When Ni3MoAl2B4 [Cm] is calculated with DFT-PBEsol, the formation enthalpy is -0.27 eV atom⁻¹.
Experiment gives SnS2 (P-3m1) a formation enthalpy of -167 kJ/mol, or -0.577 eV/atom (298 K). We ran DFT-r2SCAN on tin disulfide [I-42d] and found that its formation enthalpy is -0.42 eV atom⁻¹.
When HfPt2S3Se3 [Cm] is calculated with MACE-MPA-0+D3(BJ) (machine-learned potential), the formation enthalpy is -0.72 eV atom⁻¹.
When Hf2Zr7TiZn10 [I4mm] is calculated with DFT-HSE06 (remark: doubtful: it includes the strain energy of another functional's geometry), the formation enthalpy is -0.26 eV atom⁻¹.
We ran r2SCAN+D3(BJ) on In3P2As [C2] and found that its formation enthalpy is -0.36 eV atom⁻¹.
When In3LaY2Ga3 [Amm2] is calculated with PET-OMAD-S (machine-learned potential), the formation enthalpy is -0.56 eV atom⁻¹.
When TiSnS3Se [Imm2] is calculated with optB88-vdW (remark: doubtful: it includes the strain energy of another functional's geometry), the formation enthalpy is -0.88 eV atom⁻¹.
We ran r2SCAN+D3(BJ)-ATM+SOC on Ta2Au [Fmmm] and found that its formation enthalpy is -0.13 eV atom⁻¹.
When Sc5CoAg4 [P4/mmm] is calculated with MACE-MPA-0 (machine-learned potential), the formation enthalpy is -0.29 eV atom⁻¹.
When Ti3VZnAlC2 [Cm] is calculated with DFT-r2SCAN, the formation enthalpy is -0.69 eV atom⁻¹.
We ran DFT-HSE06 on MgHgZn2Te3Se [P1] and found that its formation enthalpy is -0.68 eV atom⁻¹.
We ran r2SCAN+D3(BJ)-ATM on Ga4NAs2Sb [I-42m] and found that its formation enthalpy is -0.30 eV atom⁻¹.
Experiment gives MoSi2 (I4/mmm) a formation enthalpy of -130 kJ/mol. When MoSi2 [Pnma] is calculated with BLYP (remark: doubtful: it includes the strain energy of another functional's geometry), the formation enthalpy is -0.16 eV atom⁻¹.
We ran r2SCAN+SOC on La4YSn3 [I4/mcm] (remark: doubtful: it includes the strain energy of another functional's geometry) and found that its formation enthalpy is -0.85 eV atom⁻¹.
When ordered Hf3Te0.25S0.75 [P1] is calculated with DFT-r2SCAN, the formation enthalpy is -0.65 eV atom⁻¹.
We ran DFT-r2SCAN on Hf4Zr3C2N5 [I4mm] and found that its formation enthalpy is -1.73 eV atom⁻¹.
We ran PET-OMat-S (machine-learned potential) on Ca2Pb4Te3Se3 [Pmmm] and found that its formation enthalpy is -0.89 eV atom⁻¹.
We ran DFT-HSE06 on VHf2TaC4 [R-3m] (remark: doubtful: it includes the strain energy of another functional's geometry) and found that its formation enthalpy is -0.82 eV atom⁻¹.
When Al2Te2S3 [C2/m] is calculated with HSE06+D3(BJ), the formation enthalpy is -0.62 eV atom⁻¹.
We ran DFT-r2SCAN on Ru2Co2NiAl5 [Amm2] and found that its formation enthalpy is -0.66 eV atom⁻¹.
We ran MACE-MPA-0 (machine-learned potential) on Rh4Co [R-3m] and found that its formation enthalpy is 0.04 eV atom⁻¹.
When Pt2ZnAu [C2/c] is calculated with SG4, the formation enthalpy is -0.20 eV atom⁻¹.
We ran DFT-r2SCAN on Mg7Zn2Al2 [C2/m] and found that its formation enthalpy is -0.01 eV atom⁻¹.
We ran DFT-HSE06 on La2CuSn6 [Amm2] (remark: doubtful: it includes the strain energy of another functional's geometry) and found that its formation enthalpy is -0.55 eV atom⁻¹.